Calculations on the reaction Ga-O + HBr → Ga-Br + H-O of one molecule with one Ga-O bond in amorphous phase of Ga<sub>2</sub>O<sub>3</sub> (product of attack at the Ga of one GaO6 unit, on a typical 2.01 Å bond whose leaving O was shared by 3 Ga at 112° and 136° to it) with r2SCAN+rVV10 (remark: a learned potential made the glass; other bonds change too; the molecule falls apart with no barrier) yield a Ga–O distance (attacked atom to leaving atom) of 2.75 angstrom, a distance of the molecule's bromine atom from the attacked gallium atom of 2.41 angstrom, a d(Br_molecule–H_transferred) of 3.88 angstrom and an interatomic distance between the departing O and the migrating H of 0.98 angstrom.
With r2SCAN+rVV10, we obtain for the reaction Ga-O + H2O → Ga-OH + H-O of one molecule with one Ga-O bond in amorphous phase of InGaZnO<sub>4</sub> (final state for a typical Ga–O bond (1.84 Å), Ga coordinated by 4 O, leaving O coordinated by 2 Ga and 1 Zn, angles to the bond 118° and 122°) (remark: a learned potential made the glass; other bonds change too; the attacked bond doesn't fully break) a Ga–O distance (attacked atom to leaving atom) of 1.96 angstrom, a distance of the molecule's oxygen atom from the attacked gallium atom of 2.05 angstrom, a d(O_molecule–H_transferred) of 3.78 angstrom and an interatomic distance between the departing O and the migrating H of 1.00 angstrom.